First-principles data

[PBEsol+DMFT] cubic Ba₂O₆RuTa (Fm-3m), Sb replacing Ta (Sb(Ta)), substituted fraction x = 1/4: largest lasting magnetic moment of any d shell in the paramagnetic regime = 0.893 μ_B, largest instantaneous d-shell magnetic moment = 1.377 μ_B
[PBEsol+DMFT] (101)-oriented ThCr2Si2-type Co₂RbSe₂ surface, 11.0 Å slab: largest lasting magnetic moment of any d shell in the paramagnetic regime = 1.732 μ_B, largest instantaneous d-shell magnetic moment = 1.967 μ_B
[PBEsol+DMFT] tetragonal Al₄Mn₃ (I4/mmm), neutral Mn vacancy (V(Mn)) (8-fold site), 35-atom supercell: largest lasting magnetic moment of any d shell in the paramagnetic regime = 1.070 μ_B, largest instantaneous d-shell magnetic moment = 2.112 μ_B
[PBEsol+DMFT] Fe5Al3 (Im-3m), Pb substituting for Al, 1 in 12: largest lasting magnetic moment of any d shell in the paramagnetic regime = 2.188 μ_B, largest instantaneous d-shell magnetic moment = 2.516 μ_B
[PBEsol+DMFT] Ca3Cu2Mn2As4 (P-3m1): largest lasting magnetic moment of any d shell in the paramagnetic regime = 3.912 μ_B, largest instantaneous d-shell magnetic moment = 4.010 μ_B
[PBEsol+DMFT] (010)-oriented orthorhombic Al₂CoNi₂Ti surface (Cmmm), 18.6 Å slab: largest lasting magnetic moment of any d shell in the paramagnetic regime = 0.187 μ_B, largest instantaneous d-shell magnetic moment = 1.601 μ_B, QP mass enhancement = 1.257
[PBEsol+DMFT] ZnNiGaO4 (Imma): largest lasting magnetic moment of any d shell in the paramagnetic regime = 0.985 μ_B, largest instantaneous d-shell magnetic moment = 1.415 μ_B
[PBEsol+DMFT] tetragonal O₁₂VW₄ (I4/mmm): largest lasting magnetic moment of any d shell in the paramagnetic regime = 2.813 μ_B, largest instantaneous d-shell magnetic moment = 2.925 μ_B
[PBEsol+DMFT] TiNi2Te3 (P21/m): largest lasting magnetic moment of any d shell in the paramagnetic regime = 0.194 μ_B, largest instantaneous d-shell magnetic moment = 1.605 μ_B
[PBEsol+DMFT] NiCr2S4 (I41/amd): largest lasting magnetic moment of any d shell in the paramagnetic regime = 2.721 μ_B, largest instantaneous d-shell magnetic moment = 3.064 μ_B
[PBEsol+DMFT] tetragonal Pd₂TiZn₃ (P4mm): largest lasting magnetic moment of any d shell in the paramagnetic regime = 0.517 μ_B, largest instantaneous d-shell magnetic moment = 1.769 μ_B, QP mass enhancement = 1.393
[PBEsol+DMFT] monoclinic O₄TaV (P2/c), neutral O interstitial (Oᵢ), 24-atom supercell: largest lasting magnetic moment of any d shell in the paramagnetic regime = 1.947 μ_B, largest instantaneous d-shell magnetic moment = 2.186 μ_B
[PBEsol+DMFT] tetragonal ordered Ta₀.₇₅Nb₀.₂₅Zn (I4mm): largest lasting magnetic moment of any d shell in the paramagnetic regime = 0.131 μ_B, largest instantaneous d-shell magnetic moment = 1.755 μ_B, QP mass enhancement = 1.026
[PBEsol+DMFT] tetragonal Ir₅Ni (P4/mmm): largest lasting magnetic moment of any d shell in the paramagnetic regime = 0.125 μ_B, largest instantaneous d-shell magnetic moment = 1.063 μ_B, QP mass enhancement = 1.106
[PBEsol+DMFT] rhombohedral STeTi (R-3m), 2D slab, layer count 2: largest lasting magnetic moment of any d shell in the paramagnetic regime = 0.121 μ_B, largest instantaneous d-shell magnetic moment = 1.502 μ_B, QP mass enhancement = 1.150
[PBEsol+DMFT] tetragonal CoIr₄Si₃Y₂ (P-4m2), Ag replacing Ir (Ag(Ir)) (site 1 of 3), substituted fraction x = 1/16: largest lasting magnetic moment of any d shell in the paramagnetic regime = 0.767 μ_B, largest instantaneous d-shell magnetic moment = 1.624 μ_B